Computed values

gas-phase dissociative ionization e⁻ + Me2CO → CH3CO⁺ + CH3 + 2 e⁻, parent molecule: acetone by ωB97M-V//ωB97X-D3(BJ) -> reaction threshold energy from thermochemistry at 0 K 10.50 eV
ionizing electron–TiF(OH)2 collision in the gas phase that yields the TiF(OH) cation, a neutral OH fragment and 2 free electrons by CCSD(T)//ωB97X-D3(BJ) (remark: not checked against measurements) -> reaction threshold energy from thermochemistry at 0 K 12.62 eV
gas-phase dissociative ionization e⁻ + GeMeF → GeMe + F⁺ + 2 e⁻ by B2GP-PLYP-D3(BJ)//ωB97X-D3(BJ) (remark: not checked against measurements) -> reaction threshold energy from thermochemistry at 0 K 22.80 eV
loss of H⁻ from GeHI on gas-phase electron attachment to leave neutral GeI by PBE0-D3(BJ)//ωB97X-D3(BJ) (remark: not checked against measurements) -> reaction threshold energy from thermochemistry at 0 K 2.05 eV
process MoHCl2(g) + e⁻ → MoHCl⁺(g, rearranged) + Cl(g) + 2e⁻ by CCSD(T)//ωB97X-D3(BJ) (remark: not checked against measurements) -> reaction threshold energy from thermochemistry at 0 K 12.01 eV
gas-phase ion-pair formation e⁻ + Si(nBu)F3 → SiF3⁻ + nBu⁺ (rearranged) + e⁻ by PBE0-D3(BJ)//ωB97X-D3(BJ) (remark: not checked against measurements) -> reaction threshold energy from thermochemistry at 0 K 8.80 eV
gas-phase dissociative electron attachment e⁻ + Sn(O)Me2 → SnMe2 + O⁻ by PBE0-D3(BJ)//ωB97X-D3(BJ) (remark: not checked against measurements) -> reaction threshold energy from thermochemistry at 0 K 2.18 eV
reaction (COF)2(g) + e⁻ → CFCFO⁻(g) + O(g), parent molecule: oxalyl fluoride by r2SCAN-D4//ωB97X-D3(BJ) (remark: not checked against measurements) -> reaction threshold energy from thermochemistry at 0 K 5.32 eV
gas-phase dissociative electron attachment e⁻ + AlH(OMe) → Al(OMe) + H⁻ by B2GP-PLYP-D3(BJ)//ωB97X-D3(BJ) (remark: not checked against measurements) -> reaction threshold energy from thermochemistry at 0 K 0.90 eV
dissociative electron ionisation of an isolated WF3Cl3 molecule into WF3Cl2⁺, atomic chlorine and 2 outgoing electrons by CCSD(T)//ωB97X-D3(BJ) (remark: not checked against measurements; some of this molecule's thresholds have a large triples correction) -> reaction threshold energy from thermochemistry at 0 K 11.38 eV
gas-phase dissociative electron attachment e⁻ + Ga(NEt2) → Ga + NEt2⁻ by ωB97M-V//ωB97X-D3(BJ) (remark: not checked against measurements) -> reaction threshold energy from thermochemistry at 0 K 2.38 eV
the gas-phase dissociative ionization e⁻ + SnH2(OMe2) → SnH(OMe2)⁺ + H + 2 e⁻ by B2GP-PLYP-D3(BJ)//ωB97X-D3(BJ) (remark: not checked against measurements) -> reaction threshold energy from thermochemistry at 0 K 8.55 eV
the gas-phase dissociative ionization e⁻ + Ni(CO)(PH3) → Ni(CO)⁺ + PH3 + 2 e⁻ by r2SCAN-D4//ωB97X-D3(BJ) (remark: not checked against measurements; the double hybrid and the other functionals disagree) -> reaction threshold energy from thermochemistry at 0 K 9.76 eV
electron-induced loss of a singly charged oxygen cation from gas-phase NiOF leaving neutral NiF and 2 free electrons by B2GP-PLYP-D3(BJ)//ωB97X-D3(BJ) (remark: not checked against measurements) -> reaction threshold energy from thermochemistry at 0 K 17.58 eV
loss of Cl⁻ from AlCl2(SH) on gas-phase electron attachment to leave neutral AlCl(SH) by PBE0-D3(BJ)//ωB97X-D3(BJ) (remark: not checked against measurements) -> reaction threshold energy from thermochemistry at 0 K 1.32 eV
electron-induced loss of a singly charged bromine cation from gas-phase AlBr3(C2H4) leaving neutral AlBr2(C2H4) and 2 free electrons by CCSD(T)//ωB97X-D3(BJ) (remark: not checked against measurements) -> reaction threshold energy from thermochemistry at 0 K 15.39 eV
gas-phase dissociative electron attachment e⁻ + Zn(CH2Ph)Cl → Zn(CH2Ph)⁻ + Cl by ωB97M-V//ωB97X-D3(BJ) (remark: not checked against measurements) -> reaction threshold energy from thermochemistry at 0 K 3.27 eV
the gas-phase dissociative electron attachment e⁻ + AsH(NHMe)2 → As(NHMe)2⁻ + H by ωB97M-V//ωB97X-D3(BJ) (remark: not checked against measurements) -> reaction threshold energy from thermochemistry at 0 K 2.11 eV
electron-induced loss of a singly charged chlorine cation from gas-phase MoO2Cl2 leaving neutral MoO2Cl and 2 free electrons by CCSD(T)//ωB97X-D3(BJ) (remark: not checked against measurements; some of this molecule's thresholds have a large triples correction) -> reaction threshold energy from thermochemistry at 0 K 17.09 eV
loss of Cl⁻ from SnCl4 on gas-phase electron attachment to leave neutral SnCl3 by PBE0-D3(BJ)//ωB97X-D3(BJ) (remark: not checked against measurements) -> reaction threshold energy from thermochemistry at 0 K -0.04 eV
gas-phase dissociative ionization e⁻ + ZnEt(OH) → ZnEt + OH⁺ + 2 e⁻ by B2GP-PLYP-D3(BJ)//ωB97X-D3(BJ) (remark: not checked against measurements) -> reaction threshold energy from thermochemistry at 0 K 17.23 eV
the gas-phase dissociative ionization e⁻ + Te(OMe) → Te + OCH3⁺ (rearranged) + 2 e⁻ by r2SCAN-D4//ωB97X-D3(BJ) (remark: not checked against measurements) -> reaction threshold energy from thermochemistry at 0 K 9.46 eV
gas-phase dissociative electron attachment e⁻ + HNEt2 → CH3CHNHCH2CH3⁻ + H, parent molecule: diethylamine by r2SCAN-D4//ωB97X-D3(BJ) (remark: not checked against measurements) -> reaction threshold energy from thermochemistry at 0 K 4.12 eV
electron-induced loss of a singly charged hydrogen cation from gas-phase SnHI3 leaving neutral SnI3 and 2 free electrons by ωB97M-V//ωB97X-D3(BJ) (remark: not checked against measurements) -> reaction threshold energy from thermochemistry at 0 K 16.15 eV
gas-phase dissociative ionization e⁻ + BF3(NCMe) → BF3 + MeCN⁺ + 2 e⁻, NCMe: acetonitrile by r2SCAN-D4//ωB97X-D3(BJ) (remark: not checked against measurements) -> reaction threshold energy from thermochemistry at 0 K 12.03 eV
the gas-phase dissociative electron attachment e⁻ + CF3NO → CF3N + O⁻, parent molecule: trifluoronitrosomethane by r2SCAN-D4//ωB97X-D3(BJ) (remark: not checked against measurements) -> reaction threshold energy from thermochemistry at 0 K 3.36 eV
gas-phase electron-impact dissociative ionization HN3 + e⁻ → NH⁺ + N2 + 2e⁻, parent molecule: hydrazoic acid by CCSD(T)//ωB97X-D3(BJ) (remark: a ground state's spin is unsure; spin-contaminated) -> reaction threshold energy from thermochemistry at 0 K 14.03 eV
gas-phase dissociative ionization e⁻ + SeMe(SH) → Se(SH) + CH3⁺ + 2 e⁻ by B2GP-PLYP-D3(BJ)//ωB97X-D3(BJ) (remark: not checked against measurements) -> reaction threshold energy from thermochemistry at 0 K 12.08 eV
reaction CF2ClI(g) + e⁻ → CFClI⁻(g) + F(g) by PBE0-D3(BJ)//ωB97X-D3(BJ) (remark: not checked against measurements) -> reaction threshold energy from thermochemistry at 0 K 2.51 eV
the gas-phase ion-pair formation e⁻ + SiH2(NHtBu)2 → SiH2(NHtBu)⁻ + NHtBu⁺ (rearranged) + e⁻ by B2GP-PLYP-D3(BJ)//ωB97X-D3(BJ) (remark: not checked against measurements) -> reaction threshold energy from thermochemistry at 0 K 8.21 eV
loss of H⁻ from SnH3(NCO) on gas-phase electron attachment to leave neutral SnH2(NCO) by CCSD(T)//ωB97X-D3(BJ) (remark: not checked against measurements) -> reaction threshold energy from thermochemistry at 0 K 2.46 eV
the gas-phase ion-pair formation e⁻ + InH2(NMe2) → InH2⁺ + NMe2⁻ + e⁻ by ωB97M-V//ωB97X-D3(BJ) (remark: not checked against measurements) -> reaction threshold energy from thermochemistry at 0 K 8.89 eV